## aqueous cleavage of the Ti-N bond of Ti(OOH)(OH)2-NHTi(OH)3 (a cluster model of titanium nitride in peroxide) by OH⁻, 1 M etchant, +3 explicit H2O, hydrolytic cleavage
r²SCAN-D4/SMD//B3LYP-D4 results
remark: this method missed its lab check; the change with temperature is unreliable; the metal has fewer neighbors than in many solids, so may react far more easily than its film; the metal may hold too few waters; ωB97M-V's barriers on metals are below measured ones; forms with a further bridge, which can be much lower, were left out
log10 of the Eyring rate per bond in s⁻¹ (80 °C, 1 mol/L of etchant): 10.9

## Si-Si scission by F⁻(aq) (Si model cluster: Si(OH)₃-SiH₂SiH₃), 3 extra explicit H2O, [etchant] = 1 M, associative pathway
ωB97M-V/C-PCM//B3LYP-D4 results
remark: this method missed its lab check; the change with temperature is unreliable
log10 of the Eyring rate per bond in s⁻¹ (80 °C, 1 mol/L of etchant): 5.5

## the aqueous cleavage of the Ge-Si bond of GeH3-SiH3 (a cluster model of SiGe) by NH2O⁻, 3 further explicit waters, etchant at 1 mol/L, direct path with no adduct
LC-ωPBE-D3(BJ)/SMD//B3LYP-D4 results
remark: this method missed its lab check; the change with temperature is unreliable; ωB97M-V's barriers for Ge and SiGe are far above those from measured etch rates
log10 of the Eyring rate per bond in s⁻¹ (80 °C, 1 mol/L of etchant): -7.5

## peracetic acid/HF-mediated oxidation of the Ge-Ge bond of Ge(GeH₃)₃-GeH₃ (cluster model for Ge) in water, 3 extra waters included explicitly, relative to the preassociated etchant at 1 M, single-step oxidation path
PBE0-D3(BJ)/SMD//B3LYP-D4 results
remark: this method missed its lab check; the change with temperature is unreliable; B3LYP-D4 and ωB97M-V disagree, so the saddle may be misplaced; ωB97M-V's barriers for Ge and SiGe are far above those from measured etch rates
log10 of the Eyring rate per bond in s⁻¹ (80 °C, 1 mol/L of preassociated etchant): -7.9

## the aqueous cleavage of the Ti-N bond of Ti(OH)3-NHTi(OH)3 (a cluster model of the oxidised surface of a nitride of Ti) by H3PO4, 3 further explicit waters, etchant at 1 mol/L, a path on which the metal first binds the new group
r²SCAN-D4/SMD//B3LYP-D4 results
remark: this method missed its lab check; the change with temperature is unreliable; rough, as its top isn't a saddle; the metal has fewer neighbors than in many solids, so may react far more easily than its film; the metal may hold too few waters; ωB97M-V's barriers on metals are below measured ones; forms with a further bridge, which can be much lower, were left out
log10 of the Eyring rate per bond in s⁻¹ (80 °C, 1 mol/L of etchant): 5.7
log10 of the Eyring rate per bond in s⁻¹ (160 °C, 1 mol/L of etchant): 7.0

## GeF₃-NH₂ + H₃PO₄ reaction in water (Ge–N cleavage, cluster model of an oxidized Ge nitride surface), 3 extra explicit H2O, [etchant] = 1 M, associative pathway
r²SCAN-D4/SMD//B3LYP-D4 results
remark: this method missed its lab check; the change with temperature is unreliable
log10 of the Eyring rate per bond in s⁻¹ (80 °C, 1 mol/L of etchant): -0.5
log10 of the Eyring rate per bond in s⁻¹ (160 °C, 1 mol/L of etchant): 2.0

## aqueous-phase Si–Br bond breaking by F⁻ attack on a Si(SiH₃)₃–Br cluster representing silicon after halogen etching, 1 extra explicit H2O, 1 M etchant, associative mechanism
DLPNO-CCSD(T)/CBS//B3LYP-D4 plus ωB97M-V/SMD solvation results
remark: this method missed its lab check; the change with temperature is unreliable; rough, as its top isn't a saddle; with so few waters the barrier may be far off
log10 of the Eyring rate per bond in s⁻¹ (80 °C, 1 mol/L of etchant): 7.6

## aqueous cleavage of the Si-O bond of SiF-O at a corner of the cube Si8O12, whose other corners bear H (a cluster model of SiO2) by HF with H3O⁺, microsolvated by 3 additional H2O, c(preassociated etchant) = 1 mol/L, associative path
PBE0-D3(BJ)/SMD//B3LYP-D4 results
remark: this method missed its lab check; the change with temperature is unreliable
log10 of the Eyring rate per bond in s⁻¹ (80 °C, 1 mol/L of preassociated etchant): -0.9

## F⁻-induced Sc–O bond scission in the Sc₂O₃ model cluster ScCl₂(H₂O)-OSc(OH)₂(H₂O) in water, pathway with the entering group first bound to the metal, at 1 M etchant with 3 more explicit waters
r²SCAN-D4/SMD//B3LYP-D4 results
remark: this method missed its lab check; the change with temperature is unreliable; another path, with a much lower barrier, may be taken instead; the metal has fewer neighbors than in many solids, so may react far more easily than its film; the metal may hold too few waters; ωB97M-V's barriers on metals are below measured ones; forms with a further bridge, which can be much lower, were left out
log10 of the Eyring rate per bond in s⁻¹ (80 °C, 1 mol/L of etchant): 6.6

## F⁻-induced Si–O bond scission in the SiO₂ model cluster Si(OH)F₂-OSiH₃ in water, 4 extra explicit H2O, [etchant] = 1 M, associative pathway
r²SCAN-D4/SMD//B3LYP-D4 results
remark: this method missed its lab check; the change with temperature is unreliable
log10 of the Eyring rate per bond in s⁻¹ (80 °C, 1 mol/L of etchant): 4.7

## oxidation of the Si–H bond in the silicon cluster model SiH(SiH₃)(OH)–H by aqueous H₂O₂, 3 additional explicit water molecules, 1 M etchant, stepwise oxidation
PBE0-D3(BJ)/SMD//B3LYP-D4 results
remark: this method missed its lab check; the change with temperature is unreliable
log10 of the Eyring rate per bond in s⁻¹ (80 °C, 1 mol/L of etchant): -3.8

## aqueous scission of the scandium–oxygen bond in Sc(OH)₂(H₂O)-OSc(OH)₂(H₂O) (a molecular model for Sc₂O₃) by HF in the presence of H₃O⁺, route starting with metal binding of the new group, in 1 M pre-associated etchant with 3 extra explicit solvent waters
ωB97M-V/C-PCM//B3LYP-D4 results
remark: this method missed its lab check; the change with temperature is unreliable; the metal has fewer neighbors than in many solids, so may react far more easily than its film; the metal may hold too few waters; ωB97M-V's barriers on metals are below measured ones; forms with a further bridge, which can be much lower, were left out
log10 of the Eyring rate per bond in s⁻¹ (80 °C, 1 mol/L of preassociated etchant): 5.9

## the aqueous cleavage of the Ti-O bond of TiF3-OTi(OH)3 (a cluster model of TiO2) by HCl, 3 further explicit waters, etchant at 1 mol/L, its parts already together, a path on which the metal first binds the new group
r²SCAN-D4/SMD//B3LYP-D4 results
remark: this method missed its lab check; the metal has fewer neighbors than in many solids, so may react far more easily than its film; the metal may hold too few waters; ωB97M-V's barriers on metals are below measured ones; forms with a further bridge, which can be much lower, were left out
log10 of the Eyring rate per bond in s⁻¹ (25 °C, 1 mol/L of preassociated etchant): 2.7

## aqueous scission of the germanium–silicon bond in GeH₃-SiH₃ (a molecular model for SiGe) by HF in the presence of H₃O⁺, reactants plus 3 explicit H2O, preformed etchant complex conc. 1 M, direct non-adduct route
r²SCAN-D4/SMD//B3LYP-D4 results
remark: this method missed its lab check; the change with temperature is unreliable; ωB97M-V's barriers for Ge and SiGe are far above those from measured etch rates
log10 of the Eyring rate per bond in s⁻¹ (80 °C, 1 mol/L of preassociated etchant): -15.4

## the aqueous cleavage of the Ge-O bond of Ge(OH)3-OH by H2O2 (keeping its O-O bond), 3 further explicit waters, etchant at 1 mol/L, associative path
LC-ωPBE-D3(BJ)/SMD//B3LYP-D4 results
remark: this method missed its lab check; the change with temperature is unreliable
log10 of the Eyring rate per bond in s⁻¹ (80 °C, 1 mol/L of etchant): 2.4

## hydrolysis of the Si-Si bond in SiH(SiH₃)₂-SiH₃ (a cluster model of silicon) in aqueous solution, associative reaction in pure water with 6 more waters included explicitly
r²SCAN-D4/SMD//B3LYP-D4 results
remark: this method missed its lab check; the change with temperature is unreliable
log10 of the Eyring rate per bond in s⁻¹ (80 °C, in pure water): -8.4
log10 of the Eyring rate per bond in s⁻¹ (160 °C, in pure water): -6.2

## the aqueous cleavage of the Si-Si bond of SiF3-SiH2SiH3 (a cluster model of silicon) by F⁻, 3 further explicit waters, etchant at 1 mol/L, associative path
ωB97M-V/C-PCM//B3LYP-D4 results
remark: this method missed its lab check; the change with temperature is unreliable
log10 of the Eyring rate per bond in s⁻¹ (80 °C, 1 mol/L of etchant): 3.2

## the aqueous cleavage of the Si-O bond of Si(OH)3-OB(OH)2 (a cluster model of borosilicate glass) by HF with HCl, 3 further explicit waters, etchant at 1 mol/L, its parts already together, associative path
LC-ωPBE-D3(BJ)/SMD//B3LYP-D4 results
remark: this method missed its lab check; the change with temperature is unreliable
log10 of the Eyring rate per bond in s⁻¹ (80 °C, 1 mol/L of preassociated etchant): 2.8

## the aqueous cleavage of the Ge-Ge bond of Ge(GeH3)(OH)2-GeH3 (a cluster model of germanium) by F⁻, 4 further explicit waters, etchant at 1 mol/L, associative path
r²SCAN-D4/SMD//B3LYP-D4 results
remark: this method missed its lab check; the change with temperature is unreliable; ωB97M-V's barriers for Ge and SiGe are far above those from measured etch rates
log10 of the Eyring rate per bond in s⁻¹ (80 °C, 1 mol/L of etchant): -3.3

## aqueous cleavage of the Si-C bond of SiH-CH2 at a corner of the cage Si4(CH2)6, whose other corners bear H (a cluster model of SiC) by acid hydrolysis with H3O⁺, microsolvated by 3 additional H2O, c(etchant) = 1 mol/L, dissociative path
r²SCAN-D4/SMD//B3LYP-D4 results
remark: this method missed its lab check; the change with temperature is unreliable; probably too high, as the hydronium must stay beside the bond
log10 of the Eyring rate per bond in s⁻¹ (80 °C, 1 mol/L of etchant): -13.8
log10 of the Eyring rate per bond in s⁻¹ (160 °C, 1 mol/L of etchant): -10.4

## aqueous-phase rupture of the Sn–O linkage in Sn(OH)₃-OSn(OH)₃, a cluster mimicking SnO₂, by HF₂⁻ in the presence of NH₄⁺, route starting with metal binding of the new group, in 1 M pre-associated etchant with 3 extra explicit solvent waters
LC-ωPBE-D3(BJ)/SMD//B3LYP-D4 results
remark: this method missed its lab check; the change with temperature is unreliable; the metal has fewer neighbors than in many solids, so may react far more easily than its film; the metal may hold too few waters; ωB97M-V's barriers on metals are below measured ones; forms with a further bridge, which can be much lower, were left out
log10 of the Eyring rate per bond in s⁻¹ (80 °C, 1 mol/L of preassociated etchant): 5.1

## H₃PO₄-mediated Si–O bond scission in aqueous SiF₃-OAl(OH)₂(H₂O) (a molecular model of aluminum silicate), 3 extra explicit H2O, [etchant] = 1 M, associative pathway
PBE0-D3(BJ)/SMD//B3LYP-D4 results
remark: this method missed its lab check; the change with temperature is unreliable; the metal has fewer neighbors than in many solids, so may react far more easily than its film; the metal may hold too few waters; forms with a further bridge, which can be much lower, were left out
log10 of the Eyring rate per bond in s⁻¹ (80 °C, 1 mol/L of etchant): 6.5
log10 of the Eyring rate per bond in s⁻¹ (160 °C, 1 mol/L of etchant): 6.4

## Hf–O scission reaction between H₃PO₄ and a water-solvated hafnium silicate cluster (Hf(OSiH₃)₂(OH)-OSiH₃), pathway with the entering group first bound to the metal, at 1 M etchant with 3 more explicit waters
r²SCAN-D4/SMD//B3LYP-D4 results
remark: this method missed its lab check; the change with temperature is unreliable; the metal has fewer neighbors than in many solids, so may react far more easily than its film; the metal may hold too few waters; ωB97M-V's barriers on metals are below measured ones; forms with a further bridge, which can be much lower, were left out
log10 of the Eyring rate per bond in s⁻¹ (80 °C, 1 mol/L of etchant): 4.4
log10 of the Eyring rate per bond in s⁻¹ (160 °C, 1 mol/L of etchant): 5.9

## aqueous Si(OH)₃-F + OH⁻ reaction (Si-F bond broken), 4 extra explicit H2O, [etchant] = 1 M, associative pathway
ωB97M-V/C-PCM//B3LYP-D4 results
remark: this method missed its lab check; the change with temperature is unreliable
log10 of the Eyring rate per bond in s⁻¹ (80 °C, 1 mol/L of etchant): 6.8